Crystal, System, Method, Remark, Mixing enthalpy ΔH_mix with respect to PbSe and PbTe in the same 2D structure [meV/atom]
Pb2TeSe, sheet, revPBE, doubtful: it includes the strain energy of another functional's geometry, 18.58